Computed values

K3AgTe4 (space group Immm) was studied in r2SCAN+rVV10, where its K 3p PDOS per atom integrated over occupied states equals 6.0, its potassium 3p band centre (filled states only, Fermi level at zero) equals -14.35 eV, its Ag 4d PDOS per atom integrated over occupied states equals 9.8, its silver 4d band centre (filled states only, Fermi level at zero) equals -4.74 eV, its Te 5s PDOS per atom integrated over occupied states equals 1.9 and its tellurium 5s band centre (filled states only, Fermi level at zero) equals -10.82 eV.

Within r2SCAN+rVV10, monoclinic KAgBr4 (space group C2/c, #15) is found to have a K 3p PDOS per atom integrated over occupied states of 6.0, a centroid of the occupied K 3p PDOS (E_VBM = 0) of -12.01 eV, an Ag 4d PDOS per atom integrated over occupied states of 9.4, a centroid of the occupied Ag 4d PDOS (E_VBM = 0) of -4.08 eV, a Br 4p PDOS per atom integrated over occupied states of 5.4 and a centroid of the occupied Br 4p PDOS (E_VBM = 0) of -1.42 eV.

Within r2SCAN meta-GGA, tetragonal MnPt5Sn (space group P4/mmm, #123) is found to have a Mn 3d PDOS per atom integrated over occupied states of 5.5, a manganese 3d band centre (filled states only, Fermi level at zero) of -2.86 eV, a Pt 5d PDOS per atom integrated over occupied states of 9.0, a platinum 5d band centre (filled states only, Fermi level at zero) of -3.19 eV, a Sn 5s PDOS per atom integrated over occupied states of 1.4 and a tin 5s band centre (filled states only, Fermi level at zero) of -8.09 eV.

TiTaF (space group Cm) was studied in r2SCAN+rVV10, where its Ti 3d PDOS per atom integrated over occupied states equals 2.7, its titanium 3d band centre (filled states only, Fermi level at zero) equals -1.72 eV, its Ta 5d PDOS per atom integrated over occupied states equals 4.1, its tantalum 5d band centre (filled states only, Fermi level at zero) equals -1.87 eV, its F 2p PDOS per atom integrated over occupied states equals 5.6 and its fluorine 2p band centre (filled states only, Fermi level at zero) equals -7.66 eV.

Within r2SCAN meta-GGA, tetragonal LaCu2InSn (space group P4/nmm, #129) is found to have a La 5d PDOS per atom integrated over occupied states of 2.2, a lanthanum 5d band centre (filled states only, Fermi level at zero) of -2.07 eV, a La 4f PDOS per atom integrated over occupied states of 0.1, a lanthanum 4f band centre (filled states only, Fermi level at zero) of -1.59 eV, a Cu 3d PDOS per atom integrated over occupied states of 9.7 and a copper 3d band centre (filled states only, Fermi level at zero) of -3.14 eV.

monoclinic Cu2AgZn2Al2 (space group C2/m, #12) was studied in r2SCAN meta-GGA, where its Cu 3d PDOS per atom integrated over occupied states equals 9.8, its copper 3d band centre (filled states only, Fermi level at zero) equals -3.81 eV, its Ag 4d PDOS per atom integrated over occupied states equals 9.7, its silver 4d band centre (filled states only, Fermi level at zero) equals -6.29 eV, its Zn 3d PDOS per atom integrated over occupied states equals 10 and its zinc 3d band centre (filled states only, Fermi level at zero) equals -8.18 eV.

Within r2SCAN+rVV10, orthorhombic Ag3NbTe2S2 (space group Cmm2, #35) is found to have a Te 5p PDOS per atom integrated over occupied states of 4.4, a centroid of the occupied Te 5p PDOS (E_VBM = 0) of -2.54 eV, a S 3p PDOS per atom integrated over occupied states of 4.6 and a centroid of the occupied S 3p PDOS (E_VBM = 0) of -3.58 eV.

Within r2SCAN meta-GGA, Mg8Pd2Au (space group Immm) is found to have a Pd 4d PDOS per atom integrated over occupied states of 9.7, a palladium 4d band centre (filled states only, Fermi level at zero) of -3.31 eV, an Au 5d PDOS per atom integrated over occupied states of 9.8 and a gold 5d band centre (filled states only, Fermi level at zero) of -5.15 eV.

monoclinic Y4SiTe2S (space group P2/m, #10) was studied in r2SCAN+rVV10, where its Y 4d PDOS per atom integrated over occupied states equals 2.1, its yttrium 4d band centre (filled states only, Fermi level at zero) equals -3.20 eV, its Si 3p PDOS per atom integrated over occupied states equals 3.2, its silicon 3p band centre (filled states only, Fermi level at zero) equals -2.06 eV, its Te 5s PDOS per atom integrated over occupied states equals 1.6 and its tellurium 5s band centre (filled states only, Fermi level at zero) equals -12.37 eV.

Y4Sc3 (space group R-3) was studied in r2SCAN meta-GGA, where its Y 4d PDOS per atom integrated over occupied states equals 2.2, its yttrium 4d band centre (filled states only, Fermi level at zero) equals -0.93 eV, its Sc 3d PDOS per atom integrated over occupied states equals 1.7 and its scandium 3d band centre (filled states only, Fermi level at zero) equals -0.80 eV.

Within r2SCAN meta-GGA, orthorhombic SmEuCuS3 (space group Pnma, #62) is found to have a Sm 5d PDOS per atom integrated over occupied states of 1.9, a Eu 5d PDOS per atom integrated over occupied states of 1.4, a Eu 4f PDOS per atom integrated over occupied states of 6.9, a centroid of the occupied Eu 4f PDOS (E_VBM = 0) of -0.07 eV, a Cu 3d PDOS per atom integrated over occupied states of 9.7 and a centroid of the occupied Cu 3d PDOS (E_VBM = 0) of -3.15 eV.

Within r2SCAN meta-GGA, LaAl3O6 (space group C2/c) is found to have an O 2p PDOS per atom integrated over occupied states of 5.1 and a centroid of the occupied O 2p PDOS (E_VBM = 0) of -2.06 eV.

tetragonal LaY2Al (space group P4/mmm, #123) was studied in r2SCAN meta-GGA, where its La 5d PDOS per atom integrated over occupied states equals 2.5, its lanthanum 5d band centre (filled states only, Fermi level at zero) equals -0.93 eV, its La 4f PDOS per atom integrated over occupied states equals 0.1, its lanthanum 4f band centre (filled states only, Fermi level at zero) equals -0.57 eV, its Y 4d PDOS per atom integrated over occupied states equals 2.0 and its yttrium 4d band centre (filled states only, Fermi level at zero) equals -1.32 eV.

LiRh2Si2 (space group P4/mbm) was studied in r2SCAN meta-GGA, where its Rh 4d PDOS per atom integrated over occupied states equals 8.5, its rhodium 4d band centre (filled states only, Fermi level at zero) equals -3.76 eV, its Si 3p PDOS per atom integrated over occupied states equals 2.8 and its silicon 3p band centre (filled states only, Fermi level at zero) equals -4.85 eV.

monoclinic SrGaO2Cl (space group C2/m, #12) was studied in r2SCAN meta-GGA, where its Ga 4s PDOS per atom integrated over occupied states equals 0.5, its centroid of the occupied Ga 4s PDOS (E_VBM = 0) equals -4.93 eV, its Ga 4p PDOS per atom integrated over occupied states equals 0.7, its centroid of the occupied Ga 4p PDOS (E_VBM = 0) equals -2.83 eV, its O 2p PDOS per atom integrated over occupied states equals 5.1 and its centroid of the occupied O 2p PDOS (E_VBM = 0) equals -1.73 eV.

monoclinic La8Co2C (space group C2/m, #12) was studied in r2SCAN meta-GGA, where its La 5d PDOS per atom integrated over occupied states equals 2.2, its lanthanum 5d band centre (filled states only, Fermi level at zero) equals -1.38 eV, its La 4f PDOS per atom integrated over occupied states equals 0.2, its lanthanum 4f band centre (filled states only, Fermi level at zero) equals -1.25 eV, its Co 3d PDOS per atom integrated over occupied states equals 7.9 and its cobalt 3d band centre (filled states only, Fermi level at zero) equals -1.58 eV.